First-principles data

crystal; symmetry; method; remark; configurational energy relative to the ordered Cm structure containing 39% unlike pairs [meV/atom]
Ga4Se3S; Pm; PBEsol+D3(BJ); doubtful: it includes the strain energy of another functional's geometry; 0.558